DFT results

CuPt4Si3Y2 (space group P-4m2, tetragonal) / DFT-r2SCAN / mean Bader basin volume V_Bader of Y 14.8 Å³ / mean Bader basin volume V_Bader of Pt 23.7 Å³ / mean Bader basin volume V_Bader of Cu 12.3 Å³ / mean Bader basin volume V_Bader of Si 11.7 Å³
Ni9Zn2Zr (space group R-3m, rhombohedral) / DFT-r2SCAN / mean Bader basin volume V_Bader of Zr 13.3 Å³ / mean Bader basin volume V_Bader of Ni 11.9 Å³ / mean Bader basin volume V_Bader of Zn 12.4 Å³
Sc6RhAl2 (space group P-62m) / DFT-r2SCAN / mean Bader basin volume V_Bader of Sc 14.1 Å³ / mean Bader basin volume V_Bader of Rh 35.7 Å³ / mean Bader basin volume V_Bader of Al 36.3 Å³
Au2CoZn8 (space group Immm, orthorhombic) / DFT-r2SCAN / mean Bader basin volume V_Bader of Co 13.1 Å³ / mean Bader basin volume V_Bader of Au 21.2 Å³ / mean Bader basin volume V_Bader of Zn 13.1 Å³
Cd2O7Rb2Si2 (space group P-31m, trigonal) / DFT-r2SCAN / mean Bader basin volume V_Bader of Rb 20.3 Å³ / mean Bader basin volume V_Bader of Cd 14.0 Å³ / mean Bader basin volume V_Bader of Si 2.9 Å³ / mean Bader basin volume V_Bader of O 14.4 Å³
S2Tb (space group P2_1/c, monoclinic) / DFT-r2SCAN / mean Bader basin volume V_Bader of Tb 15.5 Å³ / mean Bader basin volume V_Bader of S 22.7 Å³
Br2Cl4Cs2Se (space group I4/mmm, tetragonal) / r²SCAN+rVV10 / mean Bader basin volume V_Bader of Cs 35.8 Å³ / mean Bader basin volume V_Bader of Se 14.2 Å³ / mean Bader basin volume V_Bader of Br 35.4 Å³ / mean Bader basin volume V_Bader of Cl 30.6 Å³
As3CrSr3 (space group Cmce, orthorhombic) / r²SCAN+rVV10 / mean Bader basin volume V_Bader of Sr 20.9 Å³ / mean Bader basin volume V_Bader of Cr 13.3 Å³ / mean Bader basin volume V_Bader of As 41.0 Å³